crystal & symmetry & system & method & remark & result \\
\hline
GeSb2Se2Te2 & R-3m & -3% (0001) biaxial strain & r2SCAN+rVV10 & - & density of states within about 0.2 eV of the Fermi energy 0.205 states/eV per atom \\
Heusler AlRu2Ta & Fm-3m & P = 15 GPa & DFT-PBE & - & density of states within about 0.2 eV of the Fermi energy 0.037 states/eV per atom \\
C2ScV & R-3m & +1.2% (10-10) biaxial strain & DFT-PBE & - & density of states within about 0.2 eV of the Fermi energy 0.223 states/eV per atom; average electron speed at the Fermi level 4.103 10⁵ m/s; E(ε) − E(0) 4.002 meV per atom; mean in-plane stress (negative in compression) 5.354 GPa \\
NbSe4W & - & 2D sheet & rev-vdW-DF2 & - & density of states within about 0.2 eV of the Fermi energy 0.604 states/eV per atom \\
BiInS2 & P-6m2 & P = 3 GPa & DFT-PBE & doubtful & density of states within about 0.2 eV of the Fermi energy 0.217 states/eV per atom \\
auricupride (AuCu3) & - & - & DFT-PBE & - & density of states within about 0.2 eV of the Fermi energy 0.256 states/eV per atom \\
CGeSn2 & P-4m2 & - & DFT-PBEsol & - & density of states within about 0.2 eV of the Fermi energy 0.180 states/eV per atom; average electron speed at the Fermi level 3.767 10⁵ m/s \\
face-centered cubic titanium & - & - & RPBE & - & density of states within about 0.2 eV of the Fermi energy 1.629 states/eV per atom; average electron speed at the Fermi level 3.551 10⁵ m/s \\
CoMnNi6 & P4/mmm & - & DFT-PBE & - & density of states within about 0.2 eV of the Fermi energy 1.172 states/eV per atom; degree of spin polarisation around EF -64.17 %; largest local magnetic moment (spin contribution) 3.390 Bohr magnetons \\
As2NbP2W & Cm & - & DFT-r2SCAN & - & density of states within about 0.2 eV of the Fermi energy 0.439 states/eV per atom \\
Al3Pt2 & P-3m1 & -2.4% biaxial (0001) strain at constant perpendicular cell length & DFT-PBEsol & - & density of states within about 0.2 eV of the Fermi energy 0.165 states/eV per atom; E(ε) − E(0) 23.02 meV per atom; mean in-plane stress (negative in compression) -10.15 GPa \\
C4MgOs2Zr & P4mm & - & LAK & - & density of states within about 0.2 eV of the Fermi energy 0.490 states/eV per atom \\
GeS4Sb2 & - & 2D sheet, in the unit cell of GeSb2Se4 & PBE+D2 & doubtful & density of states within about 0.2 eV of the Fermi energy 0.127 states/eV per atom \\
NbO6Pb2Zr & P4mm & - & DFT-PBE & - & density of states within about 0.2 eV of the Fermi energy 0.276 states/eV per atom \\
N2TeTl2Zn3 & P6/mmm & - & WC & - & density of states within about 0.2 eV of the Fermi energy 0.101 states/eV per atom \\
B2 titanium nickelide & Pm-3m & P = 7.5 GPa & rSCAN & - & density of states within about 0.2 eV of the Fermi energy 1.174 states/eV per atom; average electron speed at the Fermi level 3.872 10⁵ m/s \\
HfMnO6Ti2 & R3 & - & DFT-r2SCAN & doubtful & density of states within about 0.2 eV of the Fermi energy 0.757 states/eV per atom; degree of spin polarisation around EF 9.34 % \\
Ga2La & P6/mmm & in the unit cell of YGa2 & DFT-PBE & - & density of states within about 0.2 eV of the Fermi energy 0.626 states/eV per atom; average electron speed at the Fermi level 4.183 10⁵ m/s \\
NbZr2CN2 & Immm & - & DFT-PBEsol & - & density of states within about 0.2 eV of the Fermi energy 0.346 states/eV per atom \\
CNb2Si & R-3m & - & LAK & - & density of states within about 0.2 eV of the Fermi energy 0.580 states/eV per atom; average electron speed at the Fermi level 4.753 10⁵ m/s \\
Au3Cd & Pm-3m & - & vdW-DF-C09 & - & density of states within about 0.2 eV of the Fermi energy 0.298 states/eV per atom \\
Li3Cd & Fm-3m & - & r2SCAN+SOC & - & density of states within about 0.2 eV of the Fermi energy 0.427 states/eV per atom; average electron speed at the Fermi level 8.264 10⁵ m/s \\
CdCuO4Pb2 & P4mm & P = 1 GPa & rev-vdW-DF2 & doubtful & density of states within about 0.2 eV of the Fermi energy 0.206 states/eV per atom \\
trinickel boride & R-3c & - & PW91 & doubtful & density of states within about 0.2 eV of the Fermi energy 0.462 states/eV per atom \\
GaAlBi2 & Pmc21 & - & rSCAN & doubtful & density of states within about 0.2 eV of the Fermi energy 0.021 states/eV per atom \\
CPb2Si & P-6m2 & - & DFT-r2SCAN & - & density of states within about 0.2 eV of the Fermi energy 0.525 states/eV per atom; average electron speed at the Fermi level 3.514 10⁵ m/s \\
AlMoTi & F-43m & - & DFT-PBEsol & - & density of states within about 0.2 eV of the Fermi energy 1.406 states/eV per atom; average electron speed at the Fermi level 2.306 10⁵ m/s \\
ReTe4W & P-6m2 & P = 1.5 GPa & rev-vdW-DF2 & - & density of states within about 0.2 eV of the Fermi energy 0.611 states/eV per atom \\
HfVW & Imma & - & DFT (LDA) & - & density of states within about 0.2 eV of the Fermi energy 1.073 states/eV per atom \\
Co2Fe3Pd5 & C2/m & +0.8% (100) biaxial strain & DFT (LDA) & - & density of states within about 0.2 eV of the Fermi energy 1.020 states/eV per atom; degree of spin polarisation around EF -72.25 %; largest local magnetic moment (spin contribution) 2.967 Bohr magnetons \\
NbSe2Te2Y & P-6m2 & - & DFT (LDA) & - & density of states within about 0.2 eV of the Fermi energy 0.972 states/eV per atom \\
Mn3Ni3AsP2 & P-6 & +2.4% biaxial strain in the (0001) plane, other dimensions held & DFT-PBEsol & - & density of states within about 0.2 eV of the Fermi energy 0.725 states/eV per atom; degree of spin polarisation around EF -49.31 %; largest local magnetic moment (spin contribution) 2.419 Bohr magnetons; E(ε) − E(0) 16.47 meV per atom; mean in-plane stress (negative in compression) 9.393 GPa \\